Calculated properties

## Ta2HfW2C5 [No. 12]
PET-OMAD-S (machine-learned potential) results
compression modulus: 301 GPa